Simulation summary

Compound	Symmetry	Case	Functional	γ_surf [J/m²]
rock-salt YBi	Fm-3m	(110) surface, 6.6 Å film	PET-OMat-S (machine-learned potential)	0.94
RuPtGeSi (001)	P2_1, no. 4	t_film = 4.9 Å	PBE	1.40